First-principles data

1. interstitial O in amorphous InGaZnO4, charge -1, with O bonded to Ga at 1.89 Å, In at 2.14 Å, In at 2.24 Å: DFT (r2SCAN) (remark: a learned potential made the glass) Bader charge on that O atom -1.04 e